Simulation summary

crystal; space group; case; functional; remark; result
orthorhombic Ti3Sn; -; -; HSE06 hybrid DFT; -; computed energy band gap 0.00 eV
ordered In0.5Ga0.5Se; C2/m; two-dimensional structure, layer count 2; r2SCAN+D3(BJ); -; computed energy band gap 1.69 eV
Mg3ZnO4; Imm2; (100) surface, 7.0 Å film; PBEsol+D3(BJ)+U; doubtful: it includes the strain energy of another functional's geometry; surface energy per unit area 1.62 J m⁻²
Sc4Y4As4Bi3Sb; R3m; -; PET-OMat-S (machine-learned potential); -; Debye temperature ΘD from the average sound velocity 262.1 K
intermetallic Mg2Ga(10-10) surface; R32; t_film = 7.7 Å; AM05; -; density of states N(E) averaged over approximately EF ± 0.2 eV 0.359 states/eV per atom
barium magnesium aluminum arsenide Ba2MgAl2As4; C2/m; -; HSE12; -; computed energy band gap 1.09 eV
magnesium manganese indium selenide MgMnIn4Se8; R3m; sulfur replacing selenium (next to 3 In and 1 Mg), 1 in every 16 substituted; DFT (PBEsol); not the ground state; "density of states N(E) averaged over approximately EF ± 0.4 eV 0.161 states/eV per atom; spin polarization near the Fermi level 49.78 %; total spin moment ms of the cell 9.702 μ_B; largest atomic spin magnetic moment 4.214 μ_B"
intermetallic Ba2MgAl7; P-4m2; neutral barium vacancy defect, supercell of 30 atoms; r2SCAN+SOC; -; density of states N(E) averaged over approximately EF ± 0.4 eV 0.328 states/eV per atom
CsAcSSe; R3m; -; HSE06 hybrid DFT; -; "computed largest gap near EF 3.513 eV; computed highest occupied to lowest unoccupied eigenvalue gap 3.513 eV"
calcium hafnium sulfide Ca6HfS8; Fm-3m; -; r2SCAN meta-GGA; -; "GH 37.86 GPa; polycrystalline Young's modulus (Hill) 92.51 GPa; c11 119.3 GPa; c12 23.41 GPa; c44 32.30 GPa; ν_VRH 0.222"
Sc4P3Se; Pm-3m; -; MS2; -; density of states N(E) averaged over approximately EF ± 0.4 eV 0.219 states/eV per atom
Ba2Au3Sn4Ge; P-4m2; neutral Sn-on-Au antisite (5-fold site), 30-atom cell, from the pure elements; PET-OMat-S (machine-learned potential); -; formation energy E_f 0.86 eV
intermetallic WRh(110) surface; P4/mmm; t_film = 11.6 Å; PBEsol+DMFT; -; "largest local d moment surviving at long times in the paramagnet 0.066 μ_B; max. instantaneous d moment 1.275 μ_B; mass enhancement m*/m 1.055"
scandium nickel silicide Sc2Ni3Si; P63/mmc; (10-10) surface, t_film = 8.6 Å; r2SCAN+rVV10; -; surface energy per unit area 2.22 J m⁻²
intermetallic InGa4Al(110) surface; C2/m; t_film = 11.8 Å; HSE06 hybrid DFT; -; work function φ 4.35 eV
Ba2Cu3NiP8; P-4m2; -; PET-OMat-S (machine-learned potential); -; average volume per atom 18.9 Å³ per atom
iridium nickel oxide IrNiO4; -; slab cut parallel to the (001) plane, ca. 10 Å thick, in the ordered crystal's own setting; DFT (PBEsol); -; "length of lattice vector a 4.279 Å; b-axis length 5.385 Å; ⟨dNN⟩ 1.861 Å; geometric thickness (center to center of the outermost atoms) 9.081 Å"
intermetallic Ba3ScAlBi4; Cm; -; r2SCAN meta-GGA; -; enthalpy of formation -0.90 eV per atom
Sb6Se2Te7; Cm; neutral antisite tellurium on the selenium sublattice (6-fold site), 45-atom supercell, referenced to the pure elements; PET-OMAD-S (machine-learned potential); doubtful: it includes the strain energy of another functional's geometry; formation energy E_f 0.27 eV
Mg3SbAs5; Cc; -; r2SCAN meta-GGA; -; "average distance between Sb and its 7 nearest neighbours 2.987 Å; average distance between As and its 7 nearest neighbours 2.941 Å"
CaWO4; I41/a; Hf substituting for Ca, 25% Hf; AM05; doubtful: the moment doesn't fit the electron count, so bands are partly filled on this k-mesh; "total spin moment ms of the cell 0.889 μ_B; largest atomic spin magnetic moment 0.669 μ_B"
MgLaAu2Zn2; P-3m1; (10-10) surface, 3.9 Å film; r2SCAN meta-GGA; -; surface energy per unit area 1.21 J m⁻²
HfTi2C2N; I4mm; neutral C vacancy (next to 4 Hf and 2 Ti), 30-atom cell; HSE06 hybrid DFT; -; density of states N(E) averaged over approximately EF ± 0.4 eV 0.211 states/eV per atom
intermetallic La2Au2Al(101) surface; P4/mbm; t_film = 10.8 Å; DFT (PBEsol); -; work function φ 2.91 eV